First-principles data

trigonal Ca3AuIn3Ge2 (space group P31m, #157), neutral Au-on-Ge antisite defect (Au_Ge), 27-atom cell by AM05 -> DOS within ~0.4 eV of EF 0.302 states/eV per atom
Mn2FePt2Ni7 (space group Cmmm) by DFT-HSE06 -> DOS within ~0.4 eV of EF 0.256 states/eV per atom, spin polarization near EF -11.81 %, maximum site-projected spin moment 4.032 μB
hexagonal TiPdIn (space group P6_3/mmc, #194), neutral N in an interstitial position (N_i), 36-atom cell by BEEF-vdW -> DOS within ~0.4 eV of EF 0.721 states/eV per atom
tetragonal Pd2CuSn (space group P4/mmm, #123) by DFT-PBEsol -> DOS within ~0.4 eV of EF 0.408 states/eV per atom